Simulation summary

Calculations on 211 MAX phase Nb$_{2}$AlC with DFT (PBEsol) yield a density of electronic states g(E) within roughly 0.4 eV on either side of the Fermi level of 0.357 states/eV per atom.